TiN(100) (clean surface), reaction C2H5O* → C2H4 + O* + H* at a full inhibitor layer of ethanol (bound by EtOH → C2H5O* + ½ H2; 6.7 per nm²), in-plane cell area 1.78 nm² | transition-state theory on r2SCAN+rVV10 (remark: this method missed its lab check on layers' densities and losses; with estimated vibrations) | Arrhenius activation energy in the forward direction at 250 °C: 2.07 eV | decadic logarithm of the prefactor k_0 (in s⁻¹) for the forward step at 250 °C: 12.9 | 250 °C rate constant in the forward direction, as log10(k/s⁻¹): -7.0 | decadic logarithm of the reverse reaction rate constant, k in s⁻¹, at 250 °C: 8.2 | E_a,des of the gaseous product at 250 °C (Arrhenius): 0.38 eV | log10 of the pre-exponential of the product desorption step in s⁻¹ at 250 °C: 16.2
clean Cu(111) surface, reaction AlEt3 → AlEt2* + Et* (AlEt3 = triethylaluminium) at a full inhibitor layer of butanethiol (bound by BuSH → C4H9S* + ½ H2; 6.1 per nm²), surface cell area 1.48 nm², p = 10 Pa | transition-state theory on r2SCAN+rVV10 (remark: not checked against measurements; a higher saddle may lie on the way; a surface atom is drawn up, over an unknown barrier; an inhibitor lifts off the surface, over an unknown barrier; from a constrained structure, not a true saddle; includes a rearrangement of the surface; the inhibitors move aside, over an unknown barrier; the top may be a constrained point on the way into the layer; with estimated vibrations) | log10 of the first-order pre-exponential factor for reaction of the adsorbed species in s⁻¹ at 250 °C: 12.5 | log10 k_fwd (k_fwd in s⁻¹, adsorbed reactant) at 250 °C: -13.4
clean W(110) surface, ZrCl4 adsorbed on a full inhibitor layer of aniline (bound by aniline → C6H6N* + ½ H2; 2.7 per nm²), in-plane cell area 1.48 nm² | transition-state theory on r2SCAN+rVV10 (remark: not checked against measurements; with estimated vibrations) | k_B T² d ln k_des/dT for molecular desorption at 250 °C: 0.70 eV | log10(A_des / s⁻¹) for molecular desorption at 250 °C: 17.7 | log10[k_des,mol (s⁻¹)] at 150 °C: 9.3 | log10[k_des,mol (s⁻¹)] at 250 °C: 11.0 | log10[k_des,mol (s⁻¹)] at 350 °C: 12.0
amorphous HfO2 with 6.7 OH/nm², HfCl4 adsorbed on a full inhibitor layer of 1,2,4-triazole (bound by triazole + OH* → C2H2N3* + H2O; 4.2 per nm²), less one molecule per cell,, surface cell area 1.19 nm², p = 10 Pa | transition-state theory on ωB97M-V//r2SCAN+rVV10 (remark: not checked against measurements; one patch of a glass that a learned potential made; the adsorbed precursor has a lower state, perhaps behind a barrier; with estimated vibrations) | log10 of the equilibrium fractional coverage by the intact molecule at 250 °C, ignoring reactions: 0.0
amorphous SiO2 with 4.1 OH/nm², reaction O-[C3H9Si]* + SiH2I2 → O-SiH2I* + [C3H9Si]I at a full inhibitor layer of (dimethylamino)trimethylsilane (bound by SiMe3(NMe2) + H* → SiC3H9* + C2H7N; 2.8 per nm²), in-plane cell area 1.45 nm² | r2SCAN+rVV10 (remark: one patch of a glass that a learned potential made; the slab has a lower form) | shorter of the two Si-I distances involved in the reaction at the transition state: 2.56 Å | longer reacting Si–I bond distance at the saddle point: 2.93 Å | shorter of the two Si-O distances involved in the reaction at the transition state: 1.82 Å | longer reacting Si–O bond distance at the saddle point: 2.37 Å
clean Ru(0001) surface, reaction [C12H28NSi]* + Ru(EtCp)2 → EtCp* + [C12H28NSi]Ru(EtCp)* (Ru(EtCp)2 = bis(ethylcyclopentadienyl)ruthenium) at a full inhibitor layer of (dimethylamino)dimethyl(octyl)silane (bound by SiMe2(nOct)(NMe2) → SiC12H28N* + ½ H2; 1.9 per nm²), surface cell area 1.57 nm², p = 10 Pa | transition-state theory on r2SCAN+rVV10 (remark: not checked against measurements; from a constrained structure, not a true saddle; the final products' energy is unknown; with estimated vibrations) | log10 of the net rate per site in s⁻¹ at 150 °C, ignoring competing reactions: -41.7 | log10 of the net rate per site in s⁻¹ at 250 °C, ignoring competing reactions: -34.0 | log10 of the net rate per site in s⁻¹ at 350 °C, ignoring competing reactions: -28.8
amorphous Si3N4 with 4.3 NH2 and 4.3 NH per nm², reaction N-H* + HfCl4 → N-HfCl3* + HCl at a full inhibitor layer of octylphosphonic acid (bound by OctPO3H2 + NH2* → PC8H18O3* + NH3; 4.3 per nm²), 1.16 nm² cell | ωB97M-V//r2SCAN+rVV10 (remark: not checked against measurements; from a constrained structure, not a true saddle; its edge-sharing tetrahedra may be unusually reactive; one patch of a glass that a learned potential made; the slab has a lower form) | transition-state energy referenced to the reactants at infinite separation: 3.08 eV | transition-state energy relative to the adsorbed state: 3.63 eV | transition-state energy difference between the inhibited and uninhibited surfaces (inhibited − uninhibited, each at its best site): 4.41 eV
clean Co(0001) surface, reaction C4H9S* → C4H9* + S* at a full inhibitor layer of butanethiol (bound by BuSH → C4H9S* + ½ H2; 6.1 per nm²), in-plane cell area 1.47 nm² | transition-state theory on r2SCAN+rVV10 (remark: this method missed its lab check on layers' densities and losses; other bonds change too; the products may lie far above their lowest places; with estimated vibrations) | decadic logarithm of the reverse reaction rate constant, k in s⁻¹, at 250 °C: 12.1